First-principles data

compound  case  theory  B-I bond distance (bond that forms during the reaction) [angstrom]  MBO(B–I) for the bond formed during the reaction
the reactant complex of the gas-phase ligand exchange HfH3I + BH3 → HfH4 + BH2I  singlet  ωB97X-D3(BJ)  4.30  0.00
saddle point for the gas-phase TaI$_{5}$ + BCl$_{3}$ → TaClI$_{4}$ + BCl$_{2}$I ligand-exchange reaction  elementary reaction 2 of 2 in the spin-singlet route  ωB97X-D3(BJ)  2.20  0.99